Simulation summary

Formula; Method; Remark; Desorption rate constant at 200 °C, log10(k/s⁻¹); Desorption rate constant at 300 °C, log10(k/s⁻¹); Desorption rate constant at 400 °C, log10(k/s⁻¹)
CH3NH2 adsorbed on Ru/Si-terminated CsCl-type RuSi(110); detailed balance with unit sticking on r2SCAN+rVV10//rev-vdW-DF2; the same calculation in rev-vdW-DF2 missed its lab check on binding energies; 4.1; 6.2; 7.7